According to optB88-vdW//r²SCAN+rVV10, the reaction C2H3O2* + NH3 → AcOH + NH2* at a full inhibitor layer of acetic acid (bound by AcOH + OH* → C2H3O2* + H2O; 0.7 per nm²) on methylated amorphous SiO2 with 2.8 Si-CH3/nm² and 1.4 OH/nm² (model of SiOCH) (in-plane cell area 1.45 nm²) (remark: r2SCAN+rVV10 missed its lab check on layers' densities and losses; one patch of a glass that a learned potential made; the slab may have a lower form) has a transition-state energy relative to the adsorbed state of 0.65 eV, a transition-state energy relative to the separated reactants of 0.26 eV, a reaction energy from the separated reactants to the adsorbed products of -0.18 eV, a net reaction energy with reactants and products at infinite separation of 0.44 eV and a reaction energy for desorption of the gaseous product of 0.63 eV. According to r²SCAN+rVV10, the reaction F* + H* → HF(g) (recombinative desorption) at neighbouring atoms of two dimers in one row (Si-F and Si-H) on clean Si(001)-(2×1) apart from the reaction site (in-plane supercell area 2.36 nm²) (remark: this method missed its lab check on barriers) has a reaction barrier of 2.88 eV, a reverse activation barrier measured from the adsorbed final state of 0.05 eV and an energetic span of the reaction path, desorption included (largest rise from any state to a later one) of 3.01 eV. According to rev-vdW-DF2 on r²SCAN+rVV10 geometries, the reaction Si-N + H2S → Si-SH + H-N of one molecule with one Si-N bond in a-Si3N4 (at the bond with the most stable TS found) (remark: barely checked against measurements; a learned potential made the glass; probably about 0.2 eV too low, to judge by coupled cluster on molecules; the molecule may have easier ways to react; the molecule is no longer intact at the start) has an activation barrier ΔE‡ referenced to the molecule's most stable precursor state at the bond of 0.43 eV. According to optB88-vdW//r²SCAN+rVV10, the reaction SiMe3(NMe2) → SiMe3* + NMe2* (SiMe3(NMe2) = (dimethylamino)trimethylsilane) on a-InGaZnO4 with a surface OH coverage of 6.9 per nm² (in-plane cell area 1.16 nm²) (remark: r2SCAN+rVV10 missed its lab check on barriers; a lower path may exist; one patch of a glass that a learned potential made; the slab has a lower form) has a transition-state energy relative to the adsorbed state of 0.86 eV and a transition-state energy relative to the separated reactants of -0.30 eV. At the RPBE//r²SCAN+rVV10 level, the reaction F* + H* → HF(g) (recombinative desorption) at the two atoms of one dimer (Si-F and Ge-H) on H-terminated Si(001)-2×1 (except at the reaction site) (A_cell = 2.36 nm²) (remark: r2SCAN+rVV10 missed its lab check on barriers) shows an energy barrier of 2.34 eV, an E(TS) − E(adsorbed products) of 0.11 eV and an overall barrier for reaction and desorption, taken as the largest uphill energy difference from any earlier to any later state of 2.34 eV. According to RPBE//r²SCAN+rVV10, the reaction O-H* + MoO2Br2 → O-MoO2Br* + HBr on TiN(111) covered by a complete O layer continuing the N sublattice, with H on one third of the O atoms (in-plane cell area 0.93 nm²) (remark: r2SCAN+rVV10 missed its lab check on barriers; crowded by its periodic images; the adsorbed molecule is an ion; the path was followed in a higher electronic state) has a transition-state energy relative to the adsorbed state of 1.19 eV. At the r²SCAN+rVV10 level, the reaction SiMe2(nBu)(NMe2) → SiMe2(nBu)* + NMe2* (SiMe2(nBu)(NMe2) = butyl(dimethylamino)dimethylsilane) on clean (110) facet of Mo (in-plane cell area 1.12 nm²) (remark: this method missed its lab check on barriers; crowded by its periodic images) shows a transition-state energy relative to the adsorbed state of 0.50 eV and a transition-state energy relative to the separated reactants of -1.16 eV. According to HSE06-D3(BJ)//r²SCAN+rVV10, the etch step (*Br)2(*O)3AlBr → the surface without it + AlBr3(g) (AlBr3 leaving; once the site has reacted with 3 HBr) on bare α-Al2O3(0001) (1.37 nm² cell) (remark: not checked against measurements; the products lie above the transition state; the saddle covers only part of the step) has an activation barrier of 2.41 eV.